compound, symmetry, functional, bulk modulus B_0 [GPa]
Ag2 Mg1 Se4 Sn1, No. 121, PBEsol, 52
Ti3CoZn2, P4/mmm, MACE-MPA-0 (machine-learned potential), 124
Rh8Pd, I4/mmm, PBEsol, 284
Al1 Ca1 Cu1 Zn1, No. 160, PET-OMAD-S (machine-learned potential), 53